Calculated properties

| Formula | Case | Functional | Remark | Average initial-state O 1s BE shift vs. the same atoms in the defect-free cell [eV] |
|---|---|---|---|---|
| amorphous In-Ga mixed oxide with a molar In-to-Ga ratio of 1:5 | 14 O atoms (those within 4 Å of the defect) at an O vacancy holding one H (charge -1; as H on metal; the missing O was bonded to 1 In and 2 Ga; nearest metals Ga at 1.6 Å, Ga at 2.0 Å, In at 2.2 Å, Ga at 3.3 Å and Ga at 3.3 Å) | r²SCAN | not checked against measurements; a learned potential made the glass; metals trap two of the electrons, and in HSE06 such forms are almost never as stable as charge +1; without the cell's charged background, about 0.2 eV higher per unit of positive charge | -0.13 |
| amorphous Ga-Zn mixed oxide with a molar Ga-to-Zn ratio of 5:1 | 14 O atoms (those within 4 Å of the defect) at an O vacancy (charge +2; the missing O was bonded to 3 Ga; nearest metals Ga at 2.3 Å, Ga at 2.3 Å, Ga at 2.9 Å, Ga at 3.0 Å and Zn at 3.3 Å) | r²SCAN | not checked against measurements; a learned potential made the glass; includes a lasting rearrangement of the glass; without the cell's charged background, about 0.2 eV higher per unit of positive charge | 0.22 |
| amorphous In-Zn mixed oxide with a molar In-to-Zn ratio of 5:1 | 9 O atoms (those within 4 Å of the defect) at an O vacancy (charge +2; the missing O was bonded to 4 In; nearest metals In at 2.4 Å, In at 2.4 Å, In at 2.6 Å, In at 2.7 Å and In at 3.6 Å) | r²SCAN | not checked against measurements; a learned potential made the glass; without the cell's charged background, about 0.2 eV higher per unit of positive charge | 0.22 |
| amorphous Ga-Zn mixed oxide with a molar Ga-to-Zn ratio of 2:1 | 12 O atoms (those within 4 Å of the defect) at an O vacancy (charge +2; the missing O was bonded to 3 Ga; nearest metals Ga at 1.7 Å, Ga at 1.9 Å, Ga at 2.5 Å, Ga at 3.3 Å and Zn at 3.3 Å) | r²SCAN | not checked against measurements; a learned potential made the glass; includes a lasting rearrangement of the glass; without the cell's charged background, about 0.2 eV higher per unit of positive charge | 0.30 |